First-principles data

the reaction SiCl4* → SiCl3* + Cl* on Si-terminated tetragonal MoSi2(112) precovered with 12.1 O per nm² (1.24 nm² cell) was studied in optB88-vdW//rev-vdW-DF2 (remark: not checked against measurements; the surface itself rearranges; the layer rearranges into a lower form than its reference; the layer has a lower arrangement that the search missed; may include a further rebuilding of the surface), where its reaction energy E_rxn, non-interacting separate adsorbates equals -0.55 eV. Within RPBE//rev-vdW-DF2, the dissociation of adsorbed SiH3 into adsorbed SiH2 and H on the Si/Ti-terminated Ti5Si3(0001) surface (remark: not checked against measurements; the program warned about an electronic state; its magnetic state may differ from rev-vdW-DF2's) is found to have a reaction energy E_rxn, non-interacting separate adsorbates of -0.50 eV. Within optB88-vdW//rev-vdW-DF2, the reaction NO* → N* + O* on N-terminated ε-TaN(10-11) (remark: not checked against measurements) is found to have a reaction energy E_rxn, non-interacting separate adsorbates of -2.90 eV. the reaction CH* → C* + H* on Al-terminated θ-CuAl2(001) was studied in optB88-vdW//rev-vdW-DF2 (remark: not checked against measurements), where its reaction energy E_rxn, non-interacting separate adsorbates equals 1.06 eV. Within r2SCAN+rVV10//rev-vdW-DF2, CF3C(O)2CHC(CF3)O* dissociation into CHC(CF3)O* and CF3C(O)O* on Cu(111) (remark: not checked against measurements) is found to have a reaction energy E_rxn, non-interacting separate adsorbates of -0.25 eV. the reaction cyclo[CCHCHCHCH]* → CHCHCHCHC* on Si-terminated PtSi(011) (axes b < a < c) was studied in r2SCAN+rVV10//rev-vdW-DF2 (remark: not checked against measurements; the surface itself rearranges), where its reaction energy E_rxn, non-interacting separate adsorbates equals 0.58 eV. The reaction O-H* + TiCl4 → O-TiCl3* + HCl on amorphous TiO2 with 4.1×10¹⁴ OH/cm² (1.46 nm² supercell) was studied in ωB97M-V//r2SCAN+rVV10 (remark: not checked against measurements; one patch of a glass that a learned potential made), where its ΔE, separated reactants → adsorbed products equals -1.33 eV, its reaction energy from the separated reactants to the separated products equals -0.86 eV and its reaction energy for desorption of the gaseous product equals 0.47 eV. Within rev-vdW-DF2, the reaction SiH3CH3* → CH3* + SiH3* on Si-terminated C54-TiSi2(111) (remark: not checked against measurements) is found to have a reaction energy E_rxn, non-interacting separate adsorbates of 0.06 eV. the elementary step SiClCH2CHCH2* → SiCH2CHCH2* + Cl* on the Ni-terminated (100) surface of δ-Ni2Si (axes b < a < c) was studied in RPBE//rev-vdW-DF2 (remark: not checked against measurements), where its reaction energy E_rxn, non-interacting separate adsorbates equals -0.21 eV. Within rev-vdW-DF2//r2SCAN+rVV10, the reaction MoCp2H2 → MoH(C5H5)2* + H* (MoCp2H2 = bis(cyclopentadienyl)dihydridomolybdenum) at a full inhibitor layer of aniline (bound by aniline → C6H6N* + ½ H2; 2.0 per nm²) on clean (110) facet of W (1.48 nm² supercell) (remark: not checked against measurements; a spectator ligand has slipped on or left its metal) is found to have a ΔE, separated reactants → adsorbed products of -1.25 eV. MoF6_ads + SiH3_ads → MoF5_ads + SiH3F_ads over Mo(110) was studied in optB88-vdW//rev-vdW-DF2 (remark: this method puts whole depositions too far uphill; an adsorbed state has a lower form, perhaps behind a barrier), where its reaction energy E_rxn, non-interacting separate adsorbates equals -1.94 eV. Within rev-vdW-DF2, the CH3C(C)NCCH* fragmentation step giving CH3C(C)NC* + CH* on a CoSi(100) slab with an Co/Si mixed termination (remark: not checked against measurements) is found to have a reaction energy E_rxn, non-interacting separate adsorbates of 0.13 eV.